Si dopant at a twin boundary on the (21-31) plane of hcp ruthenium, Ru-site substitution, solute areal density 3.21 nm⁻²; LAK + Landauer transport (remark: the same calculation in r2SCAN missed its lab check on pure metals' clean boundaries; the solute changed the boundary's structure; may not be converged); specific resistance added to the clean boundary's: 0.215 fΩ m²; specific resistance: 0.994 fΩ m²; mean electron reflection probability: 60.1 %; Landauer conductance per area: 0.6051 ×10¹⁵ S/m²
Ru in bcc Mo (at the Σ3 (110) twist GB), Mo-site substitution, solute areal density 4.75 nm⁻²; r²SCAN + Landauer transport (remark: this method missed its lab check on pure metals' clean boundaries; may not be converged); specific resistance added to the clean boundary's: 0.004 fΩ m²; specific resistance: 0.763 fΩ m²; mean electron reflection probability: 46.9 %; Landauer conductance per area: 0.6145 ×10¹⁵ S/m²
Si solute at the bcc W Σ13 (431)[-111] STGB, W-site substitution, solute areal density 0.98 nm⁻²; PBEsol + Landauer transport (remark: the same calculation in r2SCAN missed its lab check on pure metals' clean boundaries; the functionals differ widely on the added resistance; may not be converged); specific resistance added to the clean boundary's: 0.050 fΩ m²; specific resistance: 1.37 fΩ m²; mean electron reflection probability: 55.4 %; Landauer conductance per area: 0.4049 ×10¹⁵ S/m²
B at the Σ17 (410)[001] symmetric tilt grain boundary in fcc Cu, interstitial, 1.26 solute atoms/nm²; r²SCAN + Landauer transport (remark: this method missed its lab check on pure metals' clean boundaries; may not be converged); specific resistance added to the clean boundary's: 0.033 fΩ m²; specific resistance: 0.162 fΩ m²; mean electron reflection probability: 15.6 %; Landauer conductance per area: 0.9594 ×10¹⁵ S/m²